crystal, space group, system, method, remark, result
MoSi₂, I4/mmm, "free-standing 1.19 nm thick (101) film, 12 atomic layers, both faces Si-terminated and cut 0.99 Å above the next Mo layer, with 7.4 Cl atoms/nm² adsorbed in an ordered layer on the top face, 300 K, current along [010], by projection on atomic spheres", DFT (r2SCAN), the adsorbed atoms are so close that they probably repel and overlap, "layer-resolved ballistic conductance fraction (layer 6 from the top, Si plane) 0.9 %; layer-resolved ballistic conductance fraction (layer 7 from the top, Si plane) 1.0 %; layer-resolved ballistic conductance fraction (layer 8 from the top, Mo plane) 20.3 %; layer-resolved ballistic conductance fraction (layer 9 from the top, Si plane) 2.1 %; layer-resolved ballistic conductance fraction (layer 10 from the top, Si plane) 2.3 %; layer-resolved ballistic conductance fraction (layer 11 from the top, Mo plane) 48.1 %"
"splitting of surface-bound SiHN(CH₃)₂ into surface-bound SiN(CH₃)₂ and one hydrogen adatom on the nickel/silicon-terminated (010) face of NiSi (b the shortest axis, c the longest)", -, -, harmonic transition-state theory on optB88-vdW//rev-vdW-DF2, the same calculation in rev-vdW-DF2 missed its lab check on barriers, lg(k_fwd/s⁻¹) at 200 °C 7.0; lg(k_fwd/s⁻¹) at 300 °C 8.5; lg(k_fwd/s⁻¹) at 400 °C 9.5; log10 of the backward rate constant in site⁻¹ s⁻¹ at 300 °C and unit coverages 8.2
third transition state in the aqueous cleavage of the Si-N bond of SiCl(OH)2-NHSiH3 (a cluster model of nitride with leftover Cl) by water (helped by NH3), -, "3 further explicit waters, etchant at 1 mol/L, associative path; at this point: Si-N breaks and H transfer", ωB97M-V/SMD//B3LYP-D4, -, Si(central)–N(leaving) Wiberg index 0.19; IAO charge on the central Si atom 1.75 e; charge of the departing N atom in the intrinsic atomic orbital basis -0.98 e
bare Pt(111), -, "surface Pt atom (bonded to 9 Pt, and to F of the adsorbate; 0.1 Å above the adsorbate-free surface's top heavy atom) beside the adsorbed product of the step WF6 → WF5* + F*, coverage 0.94 per nm²", RPBE ΔSCF on r2SCAN+rVV10 geometries, "its lab check passed, but had no case like this; the program warned about the relaxation's electronic state; the product may have lower forms", "binding energy of the Pt 4f7/2 photoemission line (zero at the Fermi level, calibrated using one measured line) 71.45 eV; Pt 4f7/2 core-level shift with respect to the substrate line 0.39 eV"
alpha-quartz SiO2, P3221, "C on Si's site next to Ga on Si's site, in its lowest form at each charge", DD-r2SCAN, not checked against measurements, defect relaxation volume for q = 0 0.4 Å³
inward oxygen diffusion at NbSi₂(10-12) (Si-terminated), -, "1.0 O atoms/nm², from its most stable site on the surface to that up to 2.15 Å deep", r2SCAN+rVV10 + harmonic transition-state theory on rescaled rev-vdW-DF2 geometries and vibrations, not checked against measurements; the saddle leads to a state with a displaced host atom, common logarithm of the first-order rate constant (s⁻¹) at 200 °C -11.7; common logarithm of the first-order rate constant (s⁻¹) at 300 °C -7.4; common logarithm of the first-order rate constant (s⁻¹) at 400 °C -4.4
HfO2, Pca21, La on Hf's site, hybrid DFT (HSE06), less sure for a partly filled d or f shell; a charge may not be stable; the carriers may be the host's own; the host's gap may be too narrow; not checked against measurements, (0/+) thermodynamic transition level above the valence band edge 0.64 eV
the gas-phase dissociative electron attachment e⁻ + TaCl4(Me-amd) → TaCl4⁻ + Me-amd, -, "Me-amd: N,N'-dimethylacetamidinato", B2GP-PLYP-D3(BJ)//ωB97X-D3(BJ), not checked against measurements; a ground state's spin is unsure, 0 K thermochemical limit for the reaction 2.69 eV
H at an interstitial site in amorphous In-Ga-Zn oxide (In:Ga:Zn = 2:1:2 at. ratio), -, 161-atom sample no. 2, HISS + transition-state theory with r2SCAN prefactors, "a learned potential made the glass; the activation energy is too high, to judge by measurements", log₁₀(D / cm² s⁻¹) in charge state +1 at 200 °C -18.2; log₁₀(D / cm² s⁻¹) in charge state +1 at 300 °C -15.1; log₁₀(D / cm² s⁻¹) in charge state +1 at 400 °C -12.9
ZrSiO₄, I4₁/amd, "nitrogen dopant on an oxygen site adjacent to a vacant oxygen site (N_O–Va_O), charge +2, spin 1/2, about Cs symmetry, nucleus: N with 1 Si at 1.77 Å and 2 Zr at 2.23 to 2.28 Å, part of the defect and with the most spin", r2SCAN on HSE06 geometries, in a test radical the isotropic part was over 25% off the all-electron value, isotropic hyperfine parameter A_iso of ¹⁴N 50.8 MHz; ¹⁴N anisotropic hyperfine constant b (A∥ = a + 2b) 39.2 MHz
single interstitial Nb atom in a-Ni₅₅W₄₅, -, "relaxed from the largest voids, mean over sites", DFT (r2SCAN), a learned potential made the glass, "net atomic charge of Nb from Bader analysis, saddle point of the easiest hop 0.96 e; Bader volume of Nb at the saddle point of the lowest-barrier hop 13.6 Å³; Nb magnetic moment at the saddle point of the easiest hop 0 μB; d_min(Nb–X), X = any atom, at the lowest-energy-barrier saddle point 2.37 angstrom"
amorphous indium gallium oxide with an atomic In:Ga ratio of 1:2, -, "Ga atom (bonded to 5 O; to 6 O without the defect; 2.10 Å from the defect) at an O vacancy (charge 0; the missing O was bonded to 2 In and 2 Ga; nearest metals In at 1.8 Å, Ga at 2.1 Å, Ga at 2.1 Å, In at 2.6 Å and Ga at 3.3 Å)", HSE06 on r2SCAN geometries, such values missed their lab check; a learned potential made the glass, ⁷¹Ga quadrupolar coupling constant C_Q -20.9 MHz
Ti(CH3)Cl3 adsorbed on Al-terminated Al3Ti(110) precovered with 7.1 CH3 per nm², -, 1.4 nm² cell, optB88-vdW//rev-vdW-DF2, the same calculation in rev-vdW-DF2 missed its lab check on clean surfaces; an adsorbed state may be short-lived; the layer has a lower arrangement that the search missed; the search may have missed a lower arrangement of the layer; the layer is metastable; it binds differently on the clean surface, weakening of adsorption relative to the clean surface (positive if weaker) 1.75 eV
4H-SiC, -, "gallium dopant on a silicon site adjacent to a magnesium dopant on a silicon site (Ga_Si–Mg_Si), 4H polytype, charge -1, spin 1, on the hexagonal site of Si and the quasi-cubic site of Si, about C1 symmetry, nucleus: Si with 4 C at 1.85 to 1.89 Å, 3.76 Å from the atom with the most spin", hybrid DFT (HSE06), the ground state is unsure; the isotropic part lacks core polarization, isotropic part of the ²⁹Si hyperfine tensor 15.0 MHz; b(²⁹Si) (A∥ = a + 2b) 0.33 MHz
the reaction AlH(Cp)* → AlH* + (Cp)* on Al/Cu-terminated η2-CuAl(001) (axes b < c < a), -, -, harmonic transition-state theory on optB88-vdW//rev-vdW-DF2, the same calculation in rev-vdW-DF2 missed its lab check on barriers, lg(k_fwd/s⁻¹) at 200 °C 9.2; lg(k_fwd/s⁻¹) at 300 °C 9.7; lg(k_fwd/s⁻¹) at 400 °C 10.1; log10 of the backward rate constant in site⁻¹ s⁻¹ at 300 °C and unit coverages 6.9
FeF₃ bulk, R-3c, etch reaction FeF3(s) + 2 HCl(g) → FeFCl2(g) + 2 HF(g), r2SCAN+rVV10, -, total reaction energy per atom removed 2.32 eV
HfB₂, P6/mmm, "dissolved Cr, rich limits set by the pure elements or spontaneous vacancies, ignoring other compounds", optB86b-vdW on r2SCAN geometries, not checked against measurements; may not be converged with the cell's size; this route is in doubt, "Q_int (equilibrium, Hf-rich, from the most stable site) 8.00 eV; Q_int (equilibrium, B-rich, from the most stable site) 11.13 eV"
TaH3Cp2 adsorbed on N-terminated ε-TaN(10-11), -, -, rev-vdW-DF2, "an adsorbate's ring lies on the surface, and has nearly left its metal", "r_max(Ta–H), adsorbate-internal bonds 2.22 angstrom"
diamond-cubic Ge, -, "sodium substitutional (Na_Ge), charge -3, Na relaxed off the site, like an interstitial beside a vacancy, no free-carrier scattering, 1e20 defects/cm³", r2SCAN + T-matrix and Boltzmann transport, "this method missed its lab check on dopants that give free carriers; rough, as an atom is too loosely held to be harmonic", ⟨τph-def⁻¹⟩ at 0.5 THz (IFC perturbation only) 0.25 ns⁻¹; ⟨τph-def⁻¹⟩ at 1 THz (IFC perturbation only) 6.0 ns⁻¹; ⟨τph-def⁻¹⟩ at 1.5 THz (IFC perturbation only) 170 ns⁻¹; ⟨τph-def⁻¹⟩ at 2 THz (IFC perturbation only) 130 ns⁻¹; ⟨τph-def⁻¹⟩ at 3 THz (IFC perturbation only) 100 ns⁻¹; ⟨τph-def⁻¹⟩ at 4 THz (IFC perturbation only) 190 ns⁻¹
β-Ga₂O₃ (010) surface without adsorbates, -, "Ga atom (in C4H10Ga; bonded to 2 C, and to 2 O of the surface) of reacted GaEt3 (split into C4H10Ga (on O) and C2H5 (on Ga)), coverage 0.73 per nm²", r2SCAN on r2SCAN+rVV10 geometries, "the surface is metastable, as it has a lower form; other products may be lower", ground-state QTAIM charge of Ga 1.47 e; q_Bader(Ga) with the core hole (hole charge included) 1.77 e; core-hole-induced increase in the adsorbate's Bader electron count (overestimates CT) 0.26
IrSi, Pnma, "free-standing 1.26 nm thick (001) film, 16 atomic layers, both faces Si-terminated and cut 0.89 Å above the next Ir layer, 300 K, current along [010], by projection on atomic spheres", DFT (r2SCAN), -, "layer-resolved ballistic conductance fraction (layer 1 from the top, Si plane) 2.8 %; layer-resolved ballistic conductance fraction (layer 2 from the top, Ir plane) 9.1 %; layer-resolved ballistic conductance fraction (layer 3 from the top, Ir plane) 16.6 %; layer-resolved ballistic conductance fraction (layer 4 from the top, Si plane) 1.4 %; layer-resolved ballistic conductance fraction (layer 5 from the top, Si plane) 1.1 %; layer-resolved ballistic conductance fraction (layer 6 from the top, Ir plane) 9.2 %"
wurtzite ZnO, P63mc, "Li on Zn's site next to Li on Zn's site, in its lowest form at each charge", hybrid DFT (HSE06), the pair may not be bound; not checked against measurements, "relaxation volume for q = -2, EF at the VBM -5.7 Å³; Ω_rel for q = -2 with EF at the conduction-band minimum -10.9 Å³; linear strain dependence of the formation energy under in-plane biaxial tension on (001), defect charge -2, Fermi level pinned at the valence band edge 66 meV/%; minimum ∂E_form/∂ε over orientations, uniaxial tension along [100] with lateral relaxation, charge state -2, Fermi level at Ev 17 meV/%; max. dE_f/dε over orientations (uniaxial stress ∥ [100], tensile ε > 0, q = -2, EF = E_VBM) 19 meV/%"
Hf, P6₃/mmc, "interstitial boron (Bᵢ) diffusion, in the fastest direction, within the (001) plane, under 1 bar each of B2H6 and H2, as if the solution stayed dilute and no compound formed", RPBE + harmonic transition-state theory on rescaled r2SCAN geometries and vibrations, "the same calculation in r2SCAN missed its lab check on diffusivities; beyond the dilute limit, so only a formal value", base-10 logarithm of the permeability in atoms per meter per second at 100 °C 8.8; base-10 logarithm of the permeability in atoms per meter per second at 400 °C 17.4; base-10 logarithm of the permeability in atoms per meter per second at 800 °C 21.6
metal-ferroelectric-metal stack of (001)-oriented P4mm PbTiO₃ and Cr(001) electrodes at zero bias, -, "16 cation planes thick, ending in TiO2 below and PbO above, bcc Cr strained to fit the film, abrupt single-domain model, polarized toward the top interface, planes counted from the interface that the polarization points away from", r2SCAN+rVV10, not checked against measurements, out-of-plane polar cation–anion displacement in cation layer 13 0.32 angstrom; out-of-plane polar cation–anion displacement in cation layer 14 0.38 angstrom; out-of-plane polar cation–anion displacement in cation layer 15 0.35 angstrom; out-of-plane polar cation–anion displacement in cation layer 16 0.02 angstrom